First-principles data

Crystal; Space group; Case; Functional; Remark; γ_surf [J m⁻²]
Fe3 Ge2 Zr1; P2_1/m; (210) surface plane; r2SCAN; -; 1.5
Cr1 Mn2 O4; C2/c; (111) surface plane; r2SCAN; may be polar; 1.4
Al1 Cr3 Mn2 S8; R-3m; (01-12) surface plane; r2SCAN; -; 0.8
Ag1 Sb1 Te1; Pnma; (010) surface plane; r2SCAN; -; 0.3
Sc2 Si1 Te4; C2/m; (100) surface plane; r2SCAN+rVV10; may be polar; 0.5
Ag2 Ge1 Se4 Sr1; I222; (010) surface plane; r2SCAN; -; 0.2
Ti2GaSi3; Amm2; (102) surface; r2SCAN; -; 1.8
Al1 Hf2 Nb1; Cmcm; (221) surface plane; r2SCAN; -; 2.0